WRu2 [C2/m, #12] by r2SCAN → unscreened Drude plasma energy 5.50 eV, minimum unscreened plasma energy over polarizations 4.60 eV, energy of the lowest-lying plasmon 10.82 eV, absorptance averaged over the solar spectrum in the opaque limit 33 %, luminous transmittance T_lum for a 10 nm thin film 9 %, energy width ΔE of the hyperbolic window 0.00 eV
PbPaBr6 [R-3, #148] by r2SCAN+rVV10 shifted to the HSE06 gap → n∞ 1.94, high-frequency relative permittivity 3.78, refractive index at a wavelength of 589 nm 1.99, optical birefringence (λ → ∞) 0.005, birefringence at 589 nm 0.003, Abbe number 28
Sr2Au [Pnnm] by r2SCAN (remark: metallic, and in good metals electrons carry most of the heat) → bulk-to-shear modulus ratio 2.09, longitudinal sound velocity 2.74 km s⁻¹, vt 1.48 km s⁻¹, average sound speed v_avg 1.65 km s⁻¹, Debye temperature (ΘD) 142 K, κL,min 0.26 W m⁻¹ K⁻¹
PuMo2Si2C [P4/mmm, #123] by r2SCAN → absolute value of the spin moment μS at the Pu site (SOC included) 4.43 Bohr magnetons